Simulation summary

We ran GLLB-SC on GeO₆Si₂ in C2 (+1.2% strain applied along the [001] axis) (remark: doubtful) and found that its harmonic average of the effective mass of holes over crystal directions is 3.588 m_e.

When Bi₂Ga₂InP in I4̄m2 ((001) biaxial strain, ε = +1.5%) is calculated with GGA-PBEsol, the lattice strain perpendicular to the (001) planes is -1.664 %.

When WTiO4 in P21/c is calculated with GGA-PBEsol, the formation enthalpy is -2.50 eV/atom.

When AuBaLaSi₃ in Amm2 is calculated with GGA-PBE (remark: doubtful: it includes the strain energy of another functional's geometry), the formation enthalpy is -0.61 eV/atom.

We ran r2SCAN meta-GGA on hafnia in Pca2₁ (at 10 GPa) and found that its harmonic average of the effective mass of holes over crystal directions is 2.042 m_e.

We ran PBEsol+D3(BJ) on RbSrLaTeO6 in F-43m (at 6 GPa) and found that its computed E_g is 3.41 eV.

We ran MACE-MPA-0 (machine-learned potential) on MgSb2O6 in Cmmm and found that its lowest zone-center optical phonon frequency (negative if imaginary) is 104.6 1/cm.

When Au₄Cr in I4/m (FM state) is calculated with GGA-PBE, the total magnetic moment per atom is 0.76 Bohr magnetons per atom.

We ran EAM (force field) on Fe4PtNi3 in C2/m and found that its lowest zone-center optical phonon frequency (negative if imaginary) is 89.28 1/cm.

When LaCr2B6 in Immm is calculated with MS2 (remark: doubtful: it includes the strain energy of another functional's geometry), the formation enthalpy is -0.44 eV/atom.

We ran GGA-PBEsol on K2TaBiO6 in P4/mmm (on the lattice of K2TaNbO6) and found that its density of states within about 0.2 eV of the Fermi energy is 0.122 states/eV per atom.

We ran GGA-PBE on AlAsGaSb in P3m1 ((0001) biaxial strain, ε = -1%) and found that its volume per atom is 26.6 Å³ per atom.

We ran HSE06+D3(BJ) on AlAsInP in R3m and found that its computed E_g is 1.39 eV.

When As₄In₅P in R3m ([112̄0]–[11̄00] shear strain: +3.38%) is calculated with GFN1-xTB (tight binding), the energy difference ΔE with respect to the unstrained lattice is 1.691 meV per atom and the shear stress is 0.587 GPa.

When Ga₂In₂P₃Sb in Cmm2 is calculated with PET-OMAD-S (machine-learned potential) (remark: without LO-TO splitting), the highest Γ-point phonon frequency is 317 1/cm.

When wurtzite LiF in P63mc is calculated with PBE0@PBE, the computed E_g is 10.64 eV. In experiments on LiF (Fm-3m), the band gap is 13.6 eV (direct).